Crystal; System; Theory; Remark; +3/0 trap level above the valence band edge of amorphous Al2O3 [eV]
V_O complex with 2 N replacing 2 neighboring O, near the a-Al2O3/a-SiO2 interface; 0.6 Å from interface 1 on the amorphous Al2O3 side; HSE06; "one site in one model; involves a charge at which two N have bonded as N2 or its anion; the defect moves or rebonds away from this site; includes a wider rearrangement of the stack; an unsure charge correction; this method missed its lab check"; 1.72